formula & case & theory & remark & ionisation energy I from bulk E_v (mean of top and bottom faces) [eV] \\
\hline
substrate-free film of 10 cation layers cut parallel to (11-20) from a wurtzite-type GaN crystal (P63mc) & at +2% biaxial strain, bare & r²SCAN+rVV10 & the same calculation in HSE06 missed its lab check; the k-mesh can miss a band edge & 5.99 \\